Computed values

According to r²SCAN, a NH-decorated O vacancy near the interface of monoclinic HfO2(001) on an amorphous SiO2 layer (0.2 Å into the monoclinic HfO2 from interface 1) (remark: one site in one model; a metastable level in HSE06; the same calculation in HSE06 missed its lab check) has a (+1/0) charge transition level above the VBM of monoclinic HfO2 of 0.11 eV.